{"compound": "NiCuIn4", "space_group": "I422", "method": "GGA-PBE", "volume per atom [A^3/atom]": 19.5}